Computed values

Crystal  Case  Method  Remark  ¹⁷O C_Q [MHz]
amorphous InGaZnO₄  O atom (bonded to 1 Ga and 2 Zn; 2.72 Å from the defect) at interstitial H (charge -1; as H on metal; nearest metals Ga at 1.6 Å, Zn at 2.9 Å, Ga at 3.2 Å, In at 3.2 Å and Ga at 3.3 Å)  LAK on r2SCAN geometries  such values missed their lab check; a learned potential made the glass; usually not the lowest form at this charge  5.01
amorphous Ga₂O₃  O atom (bonded to 3 Ga at 1.88 to 1.90 Å) (the 3rd highest in coupling of 3 such), defect-free quenched configuration #1  r2SCAN with semicore states  such values missed their lab check; a learned potential made the glass; the sign means little, as η is near 1  -3.30